crystal & space group & system & theory & formation energy [eV/atom] & experimental value \\
\hline
Fe7Ge5O18 & P1 & - & r2SCAN+U+rVV10 & -1.7 & - \\
ordered Sc3Te0.5Se1.5 & P21/m, no. 11 & - & PBEsol & -1.2 & - \\
YHf2Co9 & R-3m, no. 166 & - & r2SCAN & -0.2 & - \\
Hf3Se2 & I4/mmm, no. 139 & - & vdW-DF-cx & -1.0 & - \\
BiScIn2S6 & P21/m, no. 11 & ISPIN = 1 & r2SCAN+rVV10 & -1.0 & - \\
Ruddlesden-Popper Sr3Cr2O7 & - & - & r2SCAN & -2.8 & - \\
zinc-blende CdTe & F-43m & - & r2SCAN+rVV10 & -0.5 & formation enthalpy -22.1 kcal/mol (zincblende) \\
CuHg2BS4 & I-4, no. 82 & - & r2SCANh & -0.3 & - \\
K2Ga2Sb2O7 & P-3, no. 147 & - & r2SCAN & -1.9 & - \\
MgNiSi2O6 & C2/c & - & r2SCAN+U & -2.8 & - \\
Mg8V5O16 & P1 & - & r2SCAN & -2.8 & - \\
La2In & P63/mmc & - & PBEsol & -0.4 & - \\
Ca3WO6 & P21/c, no. 14 & - & r2SCANh & -3.0 & formation enthalpy -2933 kJ/mol (298 K) \\
PuSb & P4/mmm, no. 123 & - & r2SCAN & -0.9 & PuSb (Fm-3m): formation enthalpy -150 kJ/mol (298 K) \\
CaFe2O4-type CaV2O4 & - & - & r2SCAN & -2.9 & - \\
CaHf4Se8 & R-3m & - & r2SCAN & -1.6 & - \\
Ba2Ca2Sb2S & I4/mmm, no. 139 & - & HSE06 & -1.5 & - \\
CaPbTi2O6 & Pmc21 & - & r2SCAN & -3.0 & - \\
In3Se2S2 & Cm, no. 8 & - & r2SCAN+rVV10 & -0.6 & - \\
AuGaTe2 & Ibam, no. 72 & - & r2SCAN+rVV10 & -0.3 & - \\
Na3Mg2Sn & I41/amd, no. 141 & ISPIN = 1 & r2SCAN & -0.1 & - \\
Sr2La2Cr3MoO12 & C2/m & - & r2SCAN & -3.0 & - \\
ordered Ga0.5Al0.5As0.5P0.5 & I212121, no. 24 & - & HSE06 & -0.6 & - \\
LiSc4Ge4 & Pnma, no. 62 & - & r2SCAN & -0.9 & - \\